Simulation summary

Within HSE06 hybrid DFT, tetragonal Cd$_2$Na$_3$Cl$_7$ in #139 is found to have a calculated bandgap energy of 3.90 eV.
rhombohedral Mo$_2$VTa$_2$ in #166 was studied in HSE06 hybrid DFT, where its calculated bandgap energy equals 0.00 eV.
Within PET-MAD-S 1.6 (machine-learned potential), RbPCl₆ in C2/m, monoclinic is found to have a cell volume per atom of 28.8 Å³ per atom.
Within DFT-LDA, orthorhombic Pd$_3$Nb$_2$ in #71 is found to have a N(E) within ~0.2 eV of E$_F$ of 0.723 states/eV per atom.
Within PET-OMat-S (machine-learned potential), Na₂MnSnI₆ in R3, rhombohedral is found to have a stiffness matrix element C44 of 8.01 GPa, a VRH Poisson's ratio of 0.329, a polycrystalline P-wave velocity of 2.526 km s⁻¹, a polycrystalline shear wave velocity of 1.276 km s⁻¹ and a θ$_D$ from the mean sound velocity of 126.4 K.
tetragonal Al$_2$MgSe$_4$ in #82 was studied in DD-r²SCANH, where its calculated E$_g$^dir equals 4.478 eV.
Within r2SCAN meta-GGA, MnV2O4 in Fd-3m (on the lattice of ZnV2O4) is found to have an average nearest-neighbor distance ⟨d$_{NN}$⟩ of 1.985 angstrom and a ⟨d⟩ from the Mn site to its 4 NNs of 1.977 angstrom.
Within GGA-PBEsol, Sn8Si7C in R3m is found to have a K$_0$ of 62 GPa.
trigonal Mg$_2$Ba$_2$O$_2$SeTe in #156 was studied in r2SCAN meta-GGA (remark: without LO-TO splitting), where its ω$_{max}$(Γ) equals 638 1/cm.
trigonal Sr$_3$Se$_2$Te in #164 was studied in GGA-PBEsol, where its electron band mass equals 0.36 m₀.
trigonal Cd$_6$S$_3$SeTe$_2$ in #156 was studied in Stillinger-Weber (force field), where its stiffness matrix element C44 equals 27.19 GPa, its VRH Poisson's ratio equals 0.266, its polycrystalline P-wave velocity equals 4.049 km s⁻¹, its polycrystalline shear wave velocity equals 2.286 km s⁻¹ and its θ$_D$ from the mean sound velocity equals 249.0 K.
Within optPBE-vdW, Sc3ZnAl2 in P4/mmm is found to have a N(E) within ~0.2 eV of E$_F$ of 0.578 states/eV per atom.